DFT results

When orthorhombic ZnGeO3 (1 0 0) (space group Pnma) (7.6 Å thin film) is calculated with r2SCAN+SOC, the ionization energy is 6.9 eV.

When orthorhombic MgCd2Hg2Te5 (0 1 0) (space group Imm2) (6.9 Å thin film) is calculated with DFT-r2SCAN, the electron affinity is 3.9 eV.

We ran r2SCAN+SOC on rhombohedral Pt3Ag2 (10-11) (space group R-3m) (7.2 Å thin film) and found that its density of states within about 0.2 eV of the Fermi level is 0.969 states/eV per atom.

When a neutral Ru vacancy (14-fold site) in V2MoRu3 (space group P4/mmm) (24-atom cell) is calculated with DFT-PBEsol, the density of states within about 0.4 eV of the Fermi level is 0.963 states/eV per atom.

We ran PET-OMat-S+D3(BJ) (machine-learned potential) on monoclinic Bi6SeS5Te3 (space group Cm) and found that its volume is 28 Å³/atom.

We ran PET-OMat-S (machine-learned potential) on tetragonal YIr4Ge6 (space group I-42m) and found that its bulk modulus is 146 GPa.

When the neutral Cu_As defect (next to 3 Ni) in hexagonal Sr2NiCuAs2 (space group P-6m2) (24-atom supercell, referenced to the pure elements) is calculated with DFT-HSE06 (remark: doubtful: it includes the strain energy of another functional's geometry), the formation energy is 3.2 eV.

We ran DFT-HSE06 on orthorhombic ZrP2O7 (space group Pnnm) and found that its lattice constant a is 6.785 Å, its lattice constant b is 8.468 Å and its lattice constant c is 5.429 Å.

When trigonal Hf6InGaN (space group P3m1) is calculated with DFT-r2SCAN, the formation energy is -0.6 eV/atom.

When the (11-20) surface of FrICl2 (space group R-3m) (9.5 Å film) is calculated with LAK (remark: doubtful: it includes the strain energy of another functional's geometry), the surface energy is 0.1 J/m2.

We ran SG4 on a neutral In vacancy in Nb2In (space group I4/mmm) (27-atom cell, Nb-rich) (remark: doubtful: it includes the strain energy of another functional's geometry) and found that its formation energy is 3.6 eV.

When rhombohedral Sc4PdCu2Ga (10-10) (space group R-3m) (4.0 Å thin film) is calculated with DFT-PBEsol, the density of states within about 0.2 eV of the Fermi level is 1.123 states/eV per atom.

We ran DFT-HSE06 on rhombohedral NaSr2TlCl6 (space group R3) and found that its lattice constant a is 7.507 Å and its lattice constant c is 19.80 Å.

When trigonal Co7Ni2Cu (space group P3m1) is calculated with DFT-PBEsol, the lattice constant a is 2.460 Å and the lattice constant c is 20.02 Å.

When the Bi_Ge defect in hexagonal Nb2Mn3Ge (space group P63/mmc) (16.7% Bi doping) is calculated with DFT-PBEsol, the lattice constant a is 4.864 Å, the lattice constant c is 7.970 Å, the mean distance from the doped site to its 6 nearest neighbours is 2.592 Å and the change in volume per atom is 2.199 %.

When the In_Mg defect in tetragonal MgTiZn (space group P4/nmm) (site fraction 1/8) is calculated with BEEF-vdW (remark: doubtful: it includes the strain energy of another functional's geometry), the substitution energy is 0.1 eV.

We ran DD-r2SCANH on CaIrO3-type MgSiO3 and found that its calculated widest gap near the Fermi level is 9.083 eV and its calculated gap between filled and empty levels is 9.083 eV. Experimentally, MgSiO3 (enstatite, Pbca) has a band gap of 8.8 eV (300 K, normal-incidence specular reflectance).

We ran DFT-PBEsol on orthorhombic Cs3KRb2S6 (space group Imm2) and found that its volume is 38 Å³/atom.

We ran LDA+U on CsCl-type SmTl and found that its net magnetic moment is 2.9 μB/atom.

We ran SevenNet-0 (machine-learned potential) on Ti3MoCo2Si2Ge (space group Pm) and found that its volume is 14 Å³/atom.

When orthorhombic UPt (0 0 1) (space group Cmcm) (4.0 Å thin film) is calculated with DFT-PBEsol, the net magnetic moment is 1.1 μB/atom.

We ran DFT-r2SCAN on H substituting for O in ceria (CeO2) (space group Fm-3m) (1 in 32) and found that its substitution energy is 3.5 eV.

We ran DFT-r2SCAN on the (0001) surface of D024 ZrPd3 (space group P63/mmc) (6.9 Å film) and found that its mean distance to the nearest neighbour is 2.777 Å, its distance between the film's outermost nuclei is 4.561 Å and its shortest distance between two atoms is 2.766 Å.

When monoclinic Ga2AlP3 (space group Cm) is calculated with HSE12s, the calculated widest gap near the Fermi level is 2.233 eV and the calculated gap between filled and empty levels is 2.233 eV.

We ran DFT-HSE06 on the Ir_Rh defect in cubic RhCo2 (space group Fd-3m) (site fraction 1/8) and found that its density of states within about 0.4 eV of the Fermi level is 0.410 states/eV per atom, its spin polarisation near the Fermi level is -47.88 %, its net spin moment of the cell is 38.37 μB and its largest spin moment on one atom is 2.236 μB.

We ran DFT-r2SCAN on the neutral Sc_Sn defect in trigonal Sc3SnCN (space group P-3m1) (36-site supercell) and found that its mean outward shift of the defect site's first shell of neighbours is 0.017 Å and its largest shift of a host atom is 0.085 Å.

We ran DFT-PBEsol on tetragonal Nb2Co (1 0 1) (space group I4/mcm) (9.6 Å thin film) and found that its density of states within about 0.2 eV of the Fermi level is 1.157 states/eV per atom.

When Ag4Hg2Sn2S5ClSe2 (space group P1) (middle pair) is calculated with PET-OMat-S (machine-learned potential), the interaction energy of the pair (negative for attraction) is -0.010 eV.

We ran DFT-HSE06 on the (001) surface of VMo2 (space group I4/mmm) (9.2 Å film) and found that its work function is 4.0 eV.

When the (010) surface of Pd3AgTe (space group P21/m) (7.1 Å film) is calculated with r2SCAN+SOC, the density of states within about 0.2 eV of the Fermi level is 0.505 states/eV per atom.

We ran DFT-r2SCAN on a neutral Zr interstitial in Sc2ZrGaN (space group P4/mmm) (30-atom cell) and found that its largest shift of a host atom is 1.057 Å.

We ran DFT-r2SCAN on Cd substituting for Sc (site 3 of 4) in YSc4InN6 (space group P3m1) (1 in 12) and found that its lattice constant a is 3.272 Å, its lattice constant c is 15.84 Å, its mean distance from the doped site to its 6 nearest neighbours is 2.423 Å and its change in volume per atom is 0.990 %.